Simulation summary

Crystal; Symmetry; System; Theory; Result
rhombohedral scandium aluminum nitride (ScAl5N6); R3; +2% biaxial strain parallel to (11-20); PET-OMAD-S (machine-learned potential); volume 11 Å³ per atom
cubic cesium palladium gold fluoride (Cs2PdAuF6); Fm-3m; -; CHGNet 0.3.0 (machine-learned potential); volume 18 Å³ per atom
rhombohedral Co4GeSi3; R3; +1% biaxial strain parallel to (0001); MACE-MPA-0 (machine-learned potential); "energy relative to the unstrained cell 2.917 meV/atom; mean in-plane stress, positive in tension 4.116 GPa"
double perovskite Ba2FeMoO6; Fm-3m; +0.75% uniaxial strain along [111]; LDA+U; calculated band gap 0.0 eV